Simulation summary

PBEsol predicts that indium germanate (space group Fd-3m) has a static permittivity of 20.8.

PBEsol gives YLuPdZnO6 (space group R3) a bulk modulus of 119 GPa.

PBEsol gives BeHgS2 (space group P-4m2) (remark: doubtful) a static permittivity of 15.5.

MACE-MPA-0 (machine-learned potential) predicts that IrCu2Ga (space group P4/mmm) has an energy of formation of -0.19 eV/atom.

LDA gives Ca4Ni (space group Pm-3m) a volume of 31.2 Å³/atom.

LDA predicts that Ta2W2MoN5 (space group P3m1) has a volume of 10.1 Å³/atom.

HSE06 predicts that BaCa2Mg (space group Fm-3m) has a calculated band gap of 0.00 eV.

r2SCAN gives Zn4SSe2Te (space group P3m1) a lowest optical phonon at the zone centre (negative if imaginary) of 38.61 cm⁻¹, a mean lattice thermal conductivity at 300 K of 10.48 W/(m K), a lattice thermal conductivity across the c axis at 300 K of 11.39 W/(m K), a lattice thermal conductivity along the c axis at 300 K of 8.645 W/(m K) and a mean lattice thermal conductivity at 300 K with a single isotope of each element of 10.95 W/(m K).

PBE0 predicts that GaB2NAs2 (space group P3m1) (at 3 GPa) has a calculated band gap of 1.65 eV.

r²SCAN-L gives CoPtCu (space group P4/nmm) a net moment of 0.68 μB/atom.

PBEsol predicts that CuSn (space group P21/m) has a lattice constant a of 3.761 Å, a lattice constant b of 4.013 Å, a lattice constant c of 5.073 Å, a density of 8.511 g/cm³, a mean distance to the nearest neighbour of 2.569 Å and a β of the conventional cell of 111.7 °.

HSEsol predicts that Fe2Ga3 (space group P-3m1) has a lowest optical phonon at the zone centre (negative if imaginary) of 72.71 cm⁻¹.

r2SCAN gives Lu2Sc3AgSe8 (space group R3m) a mean electron mass of 0.59 m_e.

HSE06 predicts that Zn2SeTe (space group R-3m) has a density of states within about 0.2 eV of the Fermi level of 0.205 states/eV per atom.

BEEF-vdW gives HfNbRuZn (space group I4/mmm) a volume of 17.0 Å³/atom.

optB88-vdW predicts that Pb4Hg2Se4TeS (space group Cm) (at the lattice parameters of Cd4Hg2Se4TeS) has a calculated band gap of 0.29 eV.